Calculated properties

The reaction Si-H* + MoCp2H2 → Si-MoH2(C5H5)* + CpH (MoCp2H2 = bis(cyclopentadienyl)dihydridomolybdenum) on Si(100)-(2×1):H with one H per dimer atom (cell footprint 1.18 nm²) was studied in r²SCAN+rVV10 (remark: this method missed its lab check on barriers; a higher saddle may lie on the way; a lower path may exist), where its activation barrier (from the adsorbed state) equals 1.50 eV and its transition-state energy (relative to the separated reactants) equals 1.01 eV.

Within HSE06-D3(BJ)//r²SCAN+rVV10, the reaction BuSH → SBu* + H* (by S-H scission, opening one of the surface's Si-O bonds; BuSH = butanethiol) on (101) surface of α-cristobalite SiO2 with 4.9 single Si-OH groups per nm² (cell footprint 1.63 nm²) (remark: r2SCAN+rVV10 missed its lab check on barriers) is found to have an activation barrier (from the adsorbed state) of 1.89 eV and a transition-state energy (relative to the separated reactants) of 1.12 eV.